Within PBEsol ΔSCF on r²SCAN+rVV10 geometries, a Cd atom (in CH3Cd; bonded to C, and to 3 Cu of the surface) of reacted CdMe2 (split into CH3Cd (on Cu) and CH3 (on Cu)) on pristine Cu(111) (θ = 1.14 nm⁻²) (remark: its lab check passed, but had no case like this; its calibration, in a metal, may not carry over; other products may be lower) is found to have a BE(Cd 3d5/2) relative to the Fermi edge with single-line experimental calibration of 404.72 eV.